Ba₂Sr₄Cd₃Mo₃O₁₈ [P3̄, trigonal], (0001) slab, against: GaAs
functional: r²SCAN+rVV10
semi-local DFT ionization potential (IP): 5.24 eV
electron affinity (semilocal DFT): 2.48 eV

TiNi₁₂In₂Ga₁₃ [F4̄3m, cubic], (110) slab
functional: RPBE
remark: relaxed again to a volume 8% larger than its try's
adsorption energy of atomic carbon at the GGA-RPBE level: 2.62 eV

LuCdAsSe [Pnma], (100) surface
functional: r²SCAN+rVV10
surface energy: 0.6 J m⁻²

KLiBa₂B₁₂Se₂ [C222₁, orthorhombic]
functional: DFT-r2SCAN
ΔE vs. competing phases: 34 meV/atom

CaReO4 [P21/c]
functional: DFT-r2SCAN
atomic volume: 13 Å3/atom

WMoO6 [P-1]
functional: r²SCAN+U+rVV10
atomic volume: 13 Å3/atom

PbYIO6 [P-31c]
functional: r²SCAN+rVV10
bulk modulus: 90 GPa

Nb₃Ni₄P₄S₄ [R3m, rhombohedral]
functional: DFT-r2SCAN
atomic volume: 16 Å3/atom

Sr₂CaCrO₆ [P2₁/c, monoclinic]
functional: r²SCAN+U
ρ_calc: 4.65 g/cm³

AuHf3N2 [P63/mmc], (20-21) surface
functional: DFT-r2SCAN
surface energy: 1.8 J m⁻²

NaFeAs₂O₇ [P2₁/c, monoclinic]
functional: r²SCAN+U
surface oxygen vacancy formation energy: 1.44 eV

Hf3Hg2N2 [R-3m], compare: mixture
functional: DFT (LDA)
volume V calculated within the local density approximation (LDA): 15.13 Å3/atom
LDA formation energy: -1.286 eV/atom

YNbN₂ [P6₃/mmc, hexagonal], (0001) slab
functional: DFT-r2SCAN
surface energy: 2.7 J m⁻²

Ga₂GeO₅ [Pnnm, orthorhombic]
functional: DFT-HSE06
net magnetic moment μ: 0.0 μB per atom

Mn₇Pd₉ [I4/mmm, tetragonal]
functional: DFT-r2SCAN
computed band-gap energy: 0.0 eV

Ru₃Ge₄As₃ [Im3̄m, cubic]
functional: r²SCAN+rVV10
atomic volume: 16 Å3/atom

KHg₂InS₄ [I222, orthorhombic], (031) slab
functional: DFT-r2SCAN
surface energy: 0.2 J m⁻²

MgTiN₂ [R3̄m, rhombohedral], (101̄4) slab
functional: DFT-r2SCAN
surface energy: 1.2 J m⁻²

Hf3Ti3Ru8Sn2 [Pm-3m], (210) surface
functional: r²SCAN+rVV10
surface energy: 2.9 J m⁻²

Pb₂Ti₃O₈ [R3̄m, rhombohedral]
functional: DFT-HSE06
computed band-gap energy: 3.2 eV

tetragonal strontium tin oxide
functional: DFT-HSE06
E_form: -2.3 eV/atom

Bi₂CoIrSe₂ [P2₁, monoclinic], (001) slab
functional: the study of a molecule's splitting in DFT (r²SCAN, on a path from the gas that only a learned potential relaxed)
remark: on (001)
H₂ dissociation barrier starting from the gas-phase molecule at the r2SCAN level: 0 eV

nickel monoboride [P4₂/nmc, tetragonal], (113) slab, NM calculation
functional: DFT-r2SCAN
work function φ: 5.2 eV

cupric telluride [P3̄m1, trigonal]
functional: RPBE
remark: on (0001)
potential of zero charge (RPBE): 0.21 V
double-layer capacitance (RPBE): 12.7 μF/cm²

Y₄Fe₂O₉ [P2₁/c, monoclinic]
functional: r²SCANh
E_form: -3.2 eV/atom

NbNi3 [P63/mmc]
functional: DFT-r2SCAN
ρ_calc: 9.28 g/cm³
ΔE vs. competing phases: 16 meV/atom
cohesive energy (E_coh): 5.36 eV/atom
DOS at the Fermi level: 0.54 per eV per atom

Cs₇LiPt₄Br₈Cl₁₆ [Cmm2, orthorhombic]
functional: HSEsol
static dielectric constant κ: 6

Mn₃MoN₄ [P4̄3m, cubic]
functional: DFT-r2SCAN
E_form: -0.6 eV/atom

Li₃Zn₄AsS₈ [P4̄, tetragonal]
functional: DFT-r2SCAN
atomic volume: 20 Å3/atom

RbPd₂Te₂ [I4/mmm, tetragonal], (001) slab, slab: large
functional: DFT-r2SCAN
E_ads of OH (r2SCAN): 0.42 eV
E_ads of OOH (r2SCAN): 3.57 eV
OH adsorption energy minus OOH adsorption energy with the r2SCAN meta-GGA functional: -3.16 eV

Ca₃Pd₁₅Bi₂ [P6̄m2, hexagonal], H at an interstitial site
functional: DFT-r2SCAN
H binding energy (one added atom): 0.83 eV
relaxation volume Ω_rel of an interstitial hydrogen atom: 3.3 Å^3
Δμ_tot of the cell upon incorporation of a single H atom: 0.00 Bohr magnetons

cesium monosilicide [I4₁/acd, tetragonal]
functional: r²SCAN+rVV10
computed minimum direct band gap: 1.38 eV